Computed values

[r2SCAN meta-GGA] Co at the Σ7 (111) twist grain boundary in fcc Cu, number of solute atoms per unit GB area = 0.86 nm⁻² (remark: this method missed its lab check; the solute's site lies off the boundary plane): strongest-binding-site segregation energy, relative to the most stable site in bulk Cu (negative if bound) = 0.00 eV